RPBE on r2SCAN geometries run on ruthenium monosilicide (#221), vacancy-mediated Rh diffusion, on Si's site, paired with a vacancy of Si (remark: the same calculation in r2SCAN missed its lab check; an upper bound) finished: activation energy of diffusion at a fixed vacancy concentration = 1.90 eV
r2SCAN run on TiRu (#221), vacancy-mediated Mg diffusion, on Ti's site, paired with a vacancy of Ti (remark: this method missed its lab check; may not be converged with the cell's size; an upper bound) finished: activation energy of diffusion at a fixed vacancy concentration = 2.88 eV
PBEsol on r2SCAN geometries run on Al3Ni2 (#164), vacancy-mediated Ge diffusion, starting from Ge on Ni's site and a vacancy of Ni, whose lowest pair has Ge moved to Al's site (remark: the same calculation in r2SCAN missed its lab check; an upper bound) finished: activation energy of diffusion at a fixed vacancy concentration = 2.54 eV